Computed values

Q: What does r²SCAN+rVV10 give for the rubidium lanthanum cadmium selenide RbLaCdSe3 (Cmcm, no. 63)?
A: The electron effective mass along [100] is 0.24 mₑ, the effective electron mass in the c direction is 0.28 mₑ and the electron effective mass along the b axis is 0.40 mₑ.

Q: What does r²SCAN+rVV10 give for the potassium promethium samarium telluride K2PmSmTe4 (P2/m, no. 10)?
A: The electron effective mass at 2° from c* is 0.72 mₑ and the electron effective mass perpendicular to that direction is 0.42 mₑ.

Task: estimate the r2SCAN meta-GGA result for the scandium rhodium oxide ScRhO3 (P2_1/c, no. 14).
Answer: effective electron mass along c* 3.0 mₑ, electron effective mass along the b axis 7.5 mₑ and electron effective mass along [100] 11 mₑ

Task: estimate the r²SCAN+U+rVV10 result for the lead cobalt bromide PbCoBr4 (Cmcm, no. 63).
Answer: effective electron mass in the c direction 9.1 mₑ, electron effective mass along the b axis 16 mₑ and electron effective mass along [100] 21 mₑ